Simulation summary

r²SCAN predicts that Zn$_{2}$SnSiN$_{4}$ (Pmn2$_{1}$) has a mean atomic volume of 11.7 Å³/atom.

r²SCAN gives aluminate sodalite Ca$_{4}$Al$_{6}$O$_{12}$S an E$_{f}$ of -3.24 eV/atom.

r²SCAN predicts that LiCaPb (P$\bar{6}$m2) has a magnetic moment of 0.00 Bohr magnetons per atom.

r2SCAN, from the Fermi surface gives LaYMg6 (R-3m) a mean free-carrier plasma frequency ω$_{pl}$ of 3.93 eV.

HSE06, of the electrons alone, at long wavelengths gives In$_{2}$SiO$_{5}$ (C2/c) a birefringence of 0.032 and a refractive index of 1.832.

linear response in PBEsol, with spin-orbit coupling gives Ta$_{3}$Te$_{2}$ (I4/mmm) a λ with SOC of 0.47.

r²SCAN gives AlTi$_{3}$N$_{4}$ (Pm$\bar{3}$m) a magnetic moment of 0.00 Bohr magnetons per atom.

r²SCAN gives RuSi$_{4}$P$_{4}$ (P1) a magnetic moment of 0.00 Bohr magnetons per atom.

r2SCANh predicts that MgHgCd$_{2}$S$_{4}$ (I$\bar{4}$2m) has a calculated E$_{g}$ of 2.20 eV.

G0W0 with spin-orbit coupling gives RbSn$_{3}$As$_{3}$ (Pnma) a calculated E$_{g}$ of 1.11 eV.

Boltzmann equation in r2SCAN, with Al's mass set to 68 gives ZnAlSbTe (R3m) (temperature: 300, mass of: Al, mass: 68.0) an average lattice thermal conductivity at 300 K (BTE, r2SCAN) with the atomic mass of one element changed of 15.07 W/(m K), a r2SCAN Boltzmann-transport lattice thermal conductivity κ$_{l}$ along the best-conducting direction at 300 K after mass substitution on one element of 15.10 W/(m K), a lattice thermal conductivity along the least conductive direction at 300 K (BTE, r2SCAN, one element's atomic mass modified) of 15.06 W/(m K), a κ$_{L}$,max/κ$_{L}$,min at 300 K (r²SCAN, BTE, mass of one element modified) of 1.00, a r2SCAN BTE isotope-pure κ$_{ph}$ at T = 300 K, averaged over directions, with one element assigned a different mass of 15.51 W/(m K) and a mean relative phonon linewidth at 300 K (BTE, r2SCAN, one element's mass changed) of 0.69 %.

GGA-PBEsol predicts that Zr$_{4}$Zn$_{2}$O (100) (C2/m) has an electron work function of 3.91 eV.

r²SCAN gives Y$_{2}$SbSe (010) (Pmmn) an electron work function of 3.13 eV.

AMSET without the carriers' screening of phonons (r2SCAN's bands fitted to HSE06's, with spin-orbit coupling) predicts that Bi$_{2}$Te$_{2}$S (R$\bar{3}$m) has a p-type Seebeck coefficient S (10¹⁹ cm⁻³, 600 K, AMSET) of 354 uV/K, a 1/τ$_{POP}$ (holes, pure crystal, 600 K) of 110.9 per ps, a Fröhlich scattering fraction for holes in the impurity-free crystal at 600 K of 75 % and a p-type conductivity at p = 10¹⁹ cm⁻³ and 600 K (AMSET) of 86 S/cm.

r²SCAN gives Ti$_{3}$Ru$_{4}$Si (P4/mmm) an electron-phonon resistivity at 300 K of 13.7 μΩ·cm.

HSE06+D3 gives CuIn$_{3}$Sb$_{2}$Te$_{2}$ (P$\bar{4}$m2) a mean atomic volume of 31.2 Å³/atom.

r2SCAN+rVV10 predicts that Au$_{2}$InGa$_{2}$ (P6$_{3}$/mmc) has a spin polarization of the current (negative for minority spin) of 0.00 %, a root mean square Fermi velocity of 10.21 10⁵ m/s, a ħω_p (minimum over directions) of 4.61 eV, a ρλ product of 12.5 10⁻¹⁶ Ω m², a resistivity × electron MFP, best axis of 10.1 10⁻¹⁶ Ω m² and a ρ × λ (worst-case axis) of 23.5 10⁻¹⁶ Ω m².

r2SCAN+rVV10 gives Al$_{5}$As$_{3}$S$_{3}$ (Cm) a magnetic moment of 0.00 Bohr magnetons per atom.

r2SCAN+rVV10 predicts that InGa3O6 (P-1) has an E$_{f}$ of -2.08 eV/atom.

r²SCAN predicts that the (110) surface of ScMn4Ga4Al4 (I4/mmm) has an electron work function of 4.11 eV.

r2SCAN+U predicts that KZrVF$_{7}$ (Pnna) has a calculated E$_{g}$ of 2.34 eV.

r2SCAN+rVV10 gives RbCd$_{4}$As$_{3}$ (R$\bar{3}$m) a compression modulus of 42 GPa.

r²SCAN gives elpasolite-type K2NaGaF6 (Fm-3m) an E$_{f}$ of -3.09 eV/atom.

Boltzmann equation in r2SCAN+rVV10 gives luzonite-type In3GaAs4 (P-43m) a relative coherence contribution to the lattice thermal conductivity at 300 K (BTE, r2SCAN) of 0.90 %, a κ$_{L}$,max/κ$_{L}$,min at 300 K (r2SCAN, BTE) of 1.00, a lowest directional κ$_{L}$ at 300 K (r2SCAN, phonon BTE) of 18.07 W/(m K), an average phonon linewidth-to-frequency ratio at 300 K from the Boltzmann transport equation with r2SCAN of 1.00 % and an isotropically averaged lattice contribution to the thermal conductivity at 300 K (vdW-corrected r2SCAN) of 18.1 W/(m K). Measurements on Ga0.25In0.75As (alloy, F-43m) find a thermal conductivity of 0.08 W/(cm K), or 8 W/(m K) (polycrystal, 300 K).

strained cells' stresses (r2SCAN) predicts that CdSiN$_{2}$ (Pna2$_{1}$) has a longitudinal elastic modulus (AMSET input) of 320 GPa.

Boltzmann equation in the hybrid HSE06 gives AgCo$_{4}$InSe$_{8}$ (F$\bar{4}$3m) a proportion of lattice thermal conductivity due to interband phonon tunnelling at 300 K (Boltzmann transport, HSE06) of 2.26 %, a max/min LTC anisotropy at 300 K (DFT-HSE06 + BTE) of 1.00, a LTC in the most thermally resistive direction at 300 K from the phonon Boltzmann equation at the HSE06 level of 8.43 W/(m K), an average frequency-normalised phonon broadening at 300 K at the HSE06 level of 0.9 % and an average lattice thermal conductivity at 300 K (HSE06) of 8.43 W/(m K).

Boltzmann equation in r2SCAN, with Te's mass set to 32.1 predicts that Cu2Al2Te3S (C2) (temperature: 300, mass of: Te, mass: 32.1) has an off-diagonal share of the phonon thermal conductivity at 300 K from r2SCAN Boltzmann transport with one atomic species assigned a different mass of 1.75 %, a r2SCAN BTE 4ph share of heat-carrying phonon scattering at T = 300 K with mass substitution on one element of 11.3 %, a κ-weighted median phonon MFP at 300 K with mass substitution on one element (Boltzmann transport, r2SCAN meta-GGA) of 220.1 nm, a BTE-calculated LTC along the a axis at 300 K using r2SCAN with one element assigned a different mass of 6.40 W/(m K), a κ$_{L}$ along b at 300 K (r2SCAN, phonon BTE, modified mass for one element) of 5.30 W/(m K) and a phonon thermal conductivity in the c direction at 300 K from the BTE with r2SCAN force constants and one element assigned a different mass of 5.98 W/(m K).

r²SCAN gives SrAl$_{2}$O(BO$_{3}$)$_{2}$ (R$\bar{3}$c) an E$_{f}$ of -3.06 eV/atom.

r2SCAN's bands fitted to HSE06's (with spin-orbit coupling) gives Li2GeS3 (Cmc21) a bandgap of the input band structure (HSE06 with SOC) of 3.50 eV.

perturbation theory (r2SCAN) gives m-lanthanum vanadate (temperature: 900, bands: hse06, carriers: electrons, doping: 19) a high-frequency dielectric constant used as input to AMSET of 4.2.

r2SCAN+DMFT at 600 K with no U on the anions gives CaLaCrTiO$_{6}$ (Pc) a photon energy at which an insulator's DMFT absorption coefficient reaches 5 μm⁻¹ of 2.7 eV, a DMFT solar absorptance of an insulating film 200 nm thick of 14 %, a DMFT absorption coefficient at 633 nm of 0.0 per μm, a reflectivity at 633 nm (DMFT) of 17 % and an E$_{g}$ (paramagnetic, DMFT optics) of 2.0 eV.

strained cells' stresses (r2SCAN+U+rVV10) gives ZrGeO$_{3}$ (R$\bar{3}$) a longitudinal elastic modulus (AMSET input) of 76 GPa.